Simulation summary

Within DFT (r2SCAN), tantalum arsenide (I4$_{1}$md, no. 109) (biaxially strained by -3% in the (110) plane) is found to have a volume of 16.6 Å³/atom.
SiCN$_{2}$H$_{5}$BrCl$_{2}$ (Pmm2, no. 25) (under an applied pressure of 0.5 GPa) was studied in DFT (r2SCAN), where its calculated band gap equals 1.36 eV.